Computed values

Cu2Ti2O5 (C2/c) was studied in DFT-r2SCAN, where its total magnetic moment per atom equals 0.00 μ_B/atom.

ordered MgSe₀.₇₅S₀.₂₅ (No. 160) was studied in r2SCAN+rVV10, where its average volume per atom equals 25.1 A^3/atom.

CoY₂Se₂F₄ (No. 8) was studied in r2SCAN+rVV10, where its max. atomic moment equals 2.26 μB, its magnetization equals 0.00 T, its magnitude of the spin polarization at the Fermi level equals 0.00 % and its min(E_non-FM) − E_FM equals -116.5 meV per magnetic atom.

Within DFT-r2SCAN, the Ti-Nb-Fe-Sn compound TiNb₂Fe₆Sn₃ (No. 71) is found to have a total magnetic moment per atom of 0.00 μ_B/atom.

Ti₃SiO (No. 63) was studied in DFT-r2SCAN, where its incompressibility equals 182 GPa.

Within r2SCAN+rVV10, Sr₅P₂O₂ (No. 55) is found to have a ρ of 4.04 g/cm3, an E_compound − E_competing phases of 36 meV per atom and a cohesive energy of the solid of 4.55 eV atom⁻¹.

A (212)-oriented surface of Ni-Pd-Cu compound NiPd₂Cu (No. 123) was studied in DFT-PBEsol, where its vacuum work function equals 4.96 eV.

Ta5F19 (P3) (no spin) was studied in r2SCAN+U+rVV10, where its average volume per atom equals 18.0 A^3/atom.